Computed values

Co₄AlB₄ (space group Immm, #71) by r²SCAN => density 6.74 g/cm³, energy above competing phases 58 meV/atom, cohesive energy 5.50 eV/atom, states at Fermi level 0.34 per eV per atom